{"compound": "MnAu3", "space_group": "I4/mmm", "method": "DFT-r2SCAN", "colour CIELAB (L*)": 81, "colour CIELAB (a*)": 0.00, "colour CIELAB (b*)": 3, "colour CIELAB (C*)": 3}
{"compound": "HfRuRhGe", "space_group": "I-4m2", "method": "DFT-r2SCAN", "colour CIELAB (L*)": 75, "colour CIELAB (a*)": 0.00, "colour CIELAB (b*)": -3, "colour CIELAB (C*)": 3}
{"compound": "YNiCu2Ga4", "space_group": "R-3m", "method": "DFT-r2SCAN", "colour CIELAB (L*)": 77, "colour CIELAB (a*)": -3, "colour CIELAB (b*)": -2, "colour CIELAB (C*)": 3}
{"compound": "Y6CuAl2", "space_group": "P42/mnm", "method": "DFT-r2SCAN", "colour CIELAB (L*)": 78, "colour CIELAB (a*)": -1, "colour CIELAB (b*)": 4, "colour CIELAB (C*)": 4}
{"compound": "Zr6IrIn", "space_group": "R-3", "method": "DFT-r2SCAN", "colour CIELAB (L*)": 81, "colour CIELAB (a*)": 0.00, "colour CIELAB (b*)": 6, "colour CIELAB (C*)": 6}
{"compound": "BiScS2", "space_group": "R-3m", "method": "DFT-r2SCAN", "colour CIELAB (L*)": 68, "colour CIELAB (a*)": -8, "colour CIELAB (b*)": 11, "colour CIELAB (C*)": 14}
{"compound": "ZrNi4Al2", "space_group": "P21/m", "method": "DFT-r2SCAN", "colour CIELAB (L*)": 76, "colour CIELAB (a*)": 3, "colour CIELAB (b*)": 1, "colour CIELAB (C*)": 3}
{"compound": "TiCuZnIn", "space_group": "Pmmm", "method": "DFT-r2SCAN", "colour CIELAB (L*)": 70, "colour CIELAB (a*)": 6, "colour CIELAB (b*)": -3, "colour CIELAB (C*)": 7}
{"compound": "LaZnSn", "space_group": "P63/mmc", "method": "DFT-r2SCAN", "colour CIELAB (L*)": 70, "colour CIELAB (a*)": 5, "colour CIELAB (b*)": -2, "colour CIELAB (C*)": 6}
{"compound": "MgZr2As2", "space_group": "P4/mbm", "method": "DFT-r2SCAN", "colour CIELAB (L*)": 73, "colour CIELAB (a*)": 2, "colour CIELAB (b*)": -3, "colour CIELAB (C*)": 3}
{"compound": "RhZn5", "space_group": "P-62m", "method": "DFT-r2SCAN", "colour CIELAB (L*)": 78, "colour CIELAB (a*)": 6, "colour CIELAB (b*)": 8, "colour CIELAB (C*)": 10}
{"compound": "MgIrPd2B", "space_group": "P4/mmm", "method": "DFT-r2SCAN", "colour CIELAB (L*)": 83, "colour CIELAB (a*)": -2, "colour CIELAB (b*)": 3, "colour CIELAB (C*)": 4}
{"compound": "Ca2Ir3AuGa4", "space_group": "P-4m2", "method": "DFT-r2SCAN", "colour CIELAB (L*)": 82, "colour CIELAB (a*)": 0.00, "colour CIELAB (b*)": 6, "colour CIELAB (C*)": 6}
{"compound": "ScPtAl4", "space_group": "Cmcm", "method": "DFT-r2SCAN", "colour CIELAB (L*)": 82, "colour CIELAB (a*)": 0.00, "colour CIELAB (b*)": -2, "colour CIELAB (C*)": 2}
{"compound": "MoRh3Zn2", "space_group": "P4/mmm", "method": "DFT-r2SCAN", "colour CIELAB (L*)": 83, "colour CIELAB (a*)": -1, "colour CIELAB (b*)": 5, "colour CIELAB (C*)": 5}
{"compound": "TiTaCo2", "space_group": "Fm-3m", "method": "DFT-r2SCAN", "colour CIELAB (L*)": 74, "colour CIELAB (a*)": 1, "colour CIELAB (b*)": -2, "colour CIELAB (C*)": 2}